Calculated properties

Q: What does rev-vdW-DF2 give for C* on Rh(211) with 19.7 pre-adsorbed O* per nm² (surface cell area 1.07 nm²) (remark: the surface itself rearranges; the layer rearranges into a higher form than its reference, and a lower one may exist; an adsorbed state may be short-lived; may include a further rebuilding of the surface)?
A: The minimum bond length from adsorbed-species carbon to surface rhodium is 1.95 Å.